Simulation summary

AlN, Sb replacing N (SbN), charge +1, spin 1/2, about C3v symmetry, nucleus: Sb with 4 Al at 2.39 to 2.55 Å, part of the defect and with the most spin
functional: PBEsol on HSE06 geometries
e²qQ/h for ¹²¹Sb: -777 MHz
atomic spin population (Voronoi partitioning): 0.396 electrons